First-principles data

BiLa3O6 (R-3) by HSE06 => calculated Eg^dir 3.97 eV, bandgap calculated with spin–orbit coupling (SOC) 3.49 eV, theoretical density 6.66 g/cc, energy relative to the most stable decomposition products 59 meV/atom
BiGePt (P2/m) by r2SCAN => bulk modulus K 98 GPa
BaMg2Bi2 (P-3m1) by r2SCANh => net magnetization 0.0 μ_B/atom
ZnCN2 (zinc cyanamide) (I-42d) by HSE06 => calculated Eg^dir 5.24 eV, theoretical density 3.26 g/cc, energy relative to the most stable decomposition products -85 meV/atom
Ga2N2TaTi3 (P3m1) by r2SCAN => volume 13 Å^3/atom
hexagonal perovskite Ba3Ir2MgO9, (11-22) slab by r2SCAN => vacuum work function 4.5 eV
BPd2 (Pnnm) by r2SCAN => elastic shear modulus 49 GPa, E 136 GPa
Y2Zn3 (Cmcm), (1 1 1) slab by r2SCAN (remark: perhaps lowered by a distortion) => specific surface energy 1.1 J m⁻²
Co3GaMn2 (Cmmm), (0 1 0) slab by r2SCAN => specific surface energy 1.9 J m⁻²
Co7PtSi16 (Fm-3m) by r2SCAN => volume 13 Å^3/atom
Ag24PS32Sb7 (Cm), (1 1 0) slab by r2SCAN => specific surface energy 0.2 J m⁻²
ordered Sb2Te1.5S1.5 (Cm) by optB86b-vdW => volume 29 Å^3/atom
HfZrO4 (P21/c) by HSE06, of the electrons alone, at long wavelengths => birefringence Δn 0.120, refractive index n 2.052
ordered Hf0.25Ti0.75Ru (R-3m) by r2SCAN => surface energy weighted by Wulff facet area fractions 2.80 J m⁻², flatness of the equilibrium crystal habit 1, particle elongation (Gibbs–Wulff construction) 1, Wadell sphericity of the Wulff polyhedron 0.97, formation energy at a particle size of 5 nm -0.496 eV per atom
RuY2 (I4/mcm), (2 1 1) slab by r2SCAN => adsorption energy of intact CH4 (r²SCAN) -0.15 eV
BiIrS (P213) by r2SCAN+rVV10 => net magnetization 0.0 μ_B/atom
B2 YZn (Pm-3m) by MS2 => theoretical density 5.74 g/cc, electronic DOS g(EF) 1.15 per eV per atom
Ca2N2Zn (I4/mmm) by r2SCAN+rVV10 => bulk modulus K 91 GPa
Sc2ZrN3 (P2/m) by r2SCAN+rVV10 => elastic shear modulus 180 GPa, E 431 GPa
LiPbI3 (lithium lead iodide) (P-3), (0001) slab by r2SCAN => specific surface energy 0.0 J m⁻²
BiSc6Se5 (C2/m) by r2SCAN+rVV10 => particle elongation (Gibbs–Wulff construction) 1, flatness of the equilibrium crystal habit 1.004, area fraction of the dominant facet family in the Wulff shape 67 %, surface energy weighted by Wulff facet area fractions 0.65 J m⁻², formation energy at a particle size of 5 nm -1.518 eV per atom, Wadell sphericity of the Wulff polyhedron 0.81
Ca2O4Ti (I4/mmm) by HSE06 => calculated Eg^dir 3.82 eV, theoretical density 3.70 g/cc, energy relative to the most stable decomposition products 68 meV/atom
thorutite (thorium titanate) by r2SCAN+rVV10 => net magnetization 0.0 μ_B/atom
ullmannite (nickel antimony sulfide), (1 0 0) slab by r2SCAN => ΔE_COOH* (r2SCAN) -0.44 eV, ΔE_HCOO* (r2SCAN) -0.92 eV, adsorption energy of COOH relative to that of HCOO at the r²SCAN level 0.487 eV